Computed values

1. rhombohedral As₂CrSe₆ [R3], (0001)-plane biaxial strain: +0.8%: r²SCAN+rVV10 magnetic moment per atom 0.22 Bohr magnetons per atom
2. monoclinic MnNi₄Pt₂ [C2/m]: LDA magnetic moment per atom 0.88 Bohr magnetons per atom
3. BaIrF6 [R-3m], +3% uniaxial strain along [11-20]: LDA magnetic moment per atom 0.12 Bohr magnetons per atom
4. rhombohedral O₂RbSm [R3̄m]: BEEF-vdW magnetic moment per atom 1.25 Bohr magnetons per atom
5. monoclinic Cu₄NiS₇Si₂ [C2], pressurized to 6 GPa: r2SCAN magnetic moment per atom 0.14 Bohr magnetons per atom
6. cubic F₆Ga₂MoNa [Fm3̄m]: HSE06 magnetic moment per atom 0.30 Bohr magnetons per atom
7. hexagonal FeIr₃ [P6₃/mmc], in the WIr₃ lattice: PBEsol magnetic moment per atom 0.71 Bohr magnetons per atom
8. tetragonal Co₃Ge₂ [P4/mmm]: PBEsol magnetic moment per atom 0.58 Bohr magnetons per atom
9. orthorhombic MoNb₂O₈W [Cmmm]: r2SCAN magnetic moment per atom 0.11 Bohr magnetons per atom
10. tetragonal Cl₂CrF₄La [I4/mmm], (001)-plane biaxial strain: +2%: HSE06 magnetic moment per atom 0.38 Bohr magnetons per atom
11. rhombohedral GdHO [R3̄m], (0001)-plane biaxial strain: -1.5%: PBEsol magnetic moment per atom 2.33 Bohr magnetons per atom
12. triclinic C₁₂H₁₂Br₂Cl₂CuN₂ [P1̄], (001)-plane biaxial strain: -1.5%: N12-SX magnetic moment per atom 0.03 Bohr magnetons per atom